Computed values

- Mg diffusion along the Σ5(210)[001] STGB in fcc Cu: RPBE (remark: the same calculation in r2SCAN missed its lab check; may depend on the cell's width) barrier to magnesium migration by an interstitial or interstitialcy mechanism along [1-20] 1.30 eV